r²SCAN run on NdCuO2 [R-3m] (remark: 4f moments left out) finished: magnetization M = 0.00 μ_B/atom
r²SCAN run on Ag4Nd3Si4 [No. 71] (remark: 4f moments left out) finished: magnetization M = 0.00 μ_B/atom
r²SCAN+rVV10 run on KMgCl3 [Pnma] finished: magnetization M = 0.00 μ_B/atom
r²SCAN run on Ti8Sr9GeO27 [No. 148] finished: magnetization M = 0.00 μ_B/atom
r²SCAN run on La3Rh4Ge4 [Immm] finished: magnetization M = 0.00 μ_B/atom
r²SCAN run on GdCo2Ge2 [I4/mmm] finished: magnetization M = 0.00 μ_B/atom
r²SCAN+rVV10 run on HgThAs2O8 [No. 119] finished: magnetization M = 0.00 μ_B/atom
r²SCAN run on AlRu2Gd2 [No. 64] finished: magnetization M = 2.84 μ_B/atom
r²SCAN+rVV10 run on La3CsSb2Te2 [No. 194] finished: magnetization M = 0.00 μ_B/atom
r²SCAN run on hexagonal tungsten carbide [No. 187] finished: magnetization M = 0.00 μ_B/atom
r²SCAN run on double perovskite YNaCs2Br6 finished: magnetization M = 0.00 μ_B/atom
optB86b-vdW run on WNbSeS3 [No. 6] finished: magnetization M = 0.00 μ_B/atom